Si(100)-(2×1), with one H on each dimer atom, etch step (*O)2(*SiH)SiF + HF(g) + H2O(g) → (*O)(*SiH)SiF2 + *OH + H2O(g) (HF breaking the Si-O back bond, with H2O as the proton's relay; O inserted in two of its back bonds), 1.18 nm² cell | transition-state theory on HSE06-D3(BJ)//r2SCAN+rVV10 with a ωB97M-V cluster correction (remark: r2SCAN+rVV10 missed its lab check on barriers) | log10 of the rate constant in s⁻¹ for reaction from the adsorbed state at 25 °C: -0.9 | log10 of the rate constant in s⁻¹ for reaction from the adsorbed state at 250 °C: 4.4 | log10 of the rate constant in s⁻¹ for reaction from the adsorbed state at 600 °C: 7.1